Computed values

DFT-HSE06 predicts that amorphous In2O3 (remark: a learned potential made the glass) has a fraction of the highest occupied orbital localized on In of 6 % and a fraction of the highest occupied orbital localized on O of 94 %.
DFT-HSE06 predicts that amorphous In-Ga-Zn-O (In:Ga:Zn = 2:1:3) (remark: a learned potential made the glass) has a fraction of the highest occupied orbital localized on In of 2 %, a fraction of the highest occupied orbital localized on Ga of 0 %, a fraction of the highest occupied orbital localized on Zn of 15 % and a fraction of the highest occupied orbital localized on O of 83 %.